Calculated properties

We ran r2SCAN on Pt2Bi3Sb in R-3 and found that its heat of formation is -0.31 eV atom⁻¹.
We ran HSEsol on InAsTe3 in R3m and found that its heat of formation is -0.16 eV atom⁻¹.
When MgMoTeO6 (magnesium telluromolybdate) in P21212 is calculated with r²SCAN+rVV10, the heat of formation is -2.05 eV atom⁻¹.
We ran r2SCAN on Ca3YO4 in Cmmm and found that its heat of formation is -3.15 eV atom⁻¹.
We ran r2SCAN on VMn2Co3Ge3 in Pnma and found that its heat of formation is -0.23 eV atom⁻¹.
When MgI2 in P42/mnm is calculated with r2SCAN, the heat of formation is -1.16 eV atom⁻¹. As measured, MgI2 (P-3m1) has a formation enthalpy of -86 kcal/mol (298 K).
We ran r²SCAN+U on SrV2O4 in P21/c and found that its heat of formation is -2.73 eV atom⁻¹.
We ran HSE06+D3 on LuAgP2S6 in P-31c and found that its heat of formation is -0.81 eV atom⁻¹.